## SrCu<sub>2</sub>O<sub>3</sub> (space group Cmmm), -2% isotropic strain within the (001) plane
GGA-PBE results
remark: doubtful
strain normal to the (001) plane: 1.658 %